Simulation summary

We ran rev-vdW-DF2 on the reaction Ru(EtCp)2* → Ru(EtCp)* + (EtCp)* on Ru(10-15) precovered with 1.2 (EtCp) per nm² (1.69 nm² cell) and found that its Ru-C distance in the transition state (breaking bond) is 2.66 Å, its magnitude of the transition state's imaginary frequency (rigid slab) is 55 cm-1, its net Bader charge on the adsorbate in the transition state is -0.40 e and its zero-point correction to the forward barrier is -0.01 eV.